Computed values

At the r2SCAN+D3(BJ) level, the Y_{Bi} defect (site 3 of 3) in tsumoite (bismuth monotelluride) (1 in 18) (remark: doubtful) shows a substitution energy of -0.68 eV.

According to r2SCAN+SOC, Se substituting for P in Ca2Ni4PAs3 (space group P-4m2) (1 in 4) has a D(E) averaged from about 0.4 eV below to about 0.4 eV above E_F of 0.555 states/eV per atom.